Crystal, Symmetry, Case, Method, Calculated widest band gap in the vicinity of the Fermi level [eV], Calculated electronic gap between occupied and empty levels [eV]
indium gallium aluminum nitride In3GaAl3N7, Cm, "P_N (site 7 of 7), 1 in 21", HSE06, 1.585, 1.585
Sr4OCl6, P63mc, "neutral He interstitial, 44-atom cell", HSE06, 6.171, 6.171
Mg3BN3, P4/mmm, "O_N (6-fold site), 1 in 24", GGA-PBEsol, 0.297, 0.000
ScSbO4, I4_1md, -, RS-DDH, 3.362, 3.362